Simulation summary

Crystal, Symmetry, Functional, Remark, Formation energy [eV/atom]
orthorhombic FeTiSi, Pnma, r²SCAN, doubtful: it includes the strain energy of another functional's geometry, -0.60
rhombohedral Ga3InSr2O8, R-3m, HSE, -, -2.05
Nb5VNi2, P-4m2, HSE, -, -0.02
hexagonal Ga5PtSc3, P-62m, PET-OMat-S (machine-learned potential), -, -0.77